Calculated properties

Formula  Symmetry  Case  Theory  Remark  Result
InAuMg(110) surface  F-43m  6.8 Å slab  r²SCAN+SOC  -  vacuum work function 4.1 eV
ZnRbI3(001) surface  C2/m  17.5 Å slab  DFT (PBEsol)  -  surface energy 0.0 J/m^2
Ga6PdPtBa2(11-20) surface  R-3m  9.8 Å slab  DFT (r2SCAN)  -  mean nearest-neighbor separation 2.667 angstrom; slab thickness d between the centres of the outermost atoms 9.070 angstrom; shortest interatomic distance 2.403 angstrom
Al3Nb2Hf4C3  C2/c  -  PET-OMAD-S (machine-learned potential)  -  G_VRH 94.40 GPa; isotropic Young's modulus in the Voigt–Reuss–Hill (VRH) scheme 230.8 GPa; ν (Hill average) 0.222
GaAlNSb  Cc  -  optB88-vdW  doubtful: it includes the strain energy of another functional's geometry  heat of formation -0.4 eV atom⁻¹
Zn2La3(001) surface  I4/mmm  9.5 Å slab  DFT-LDA  -  DOS within ~0.2 eV of EF 0.940 states/eV per atom
NiCuAl4  P-3m1  neutral Ni vacancy, 24-atom cell, from the pure elements  r²SCAN-L  doubtful: it includes the strain energy of another functional's geometry  ΔEf 1.5 eV
Co2HfSc(110) surface  P4/mmm  4.4 Å slab  HISS  -  calculated E_gap 0.0 eV